First-principles data

crystal; space group; method; resistivity at 300 K (a) [μΩ cm]; resistivity at 300 K (c) [μΩ cm]
CaRu2As2; I4/mmm; r²SCAN; 28; 16